Simulation summary

Sn3Pd4Mg2 in C2/m, No. 12 by r²SCAN → length of lattice vector a 7.886 Å, lattice parameter b 4.569 Å, lattice constant c 9.573 Å, density ρ 8.327 g/cc, average nearest-neighbour interatomic distance 2.731 Å, conventional-cell β 106.3 °